crystal	space group	system	theory	DOS near E$_F$ (about ±0.2 eV) [states/eV per atom]
Zr$_2$TaSiC$_4$	P3m1, #156	-	DFT (r2SCAN)	0.381
LaPdSi	P63/mmc	(11-20) surface, 8.4 Å film	DFT (LDA)	1.020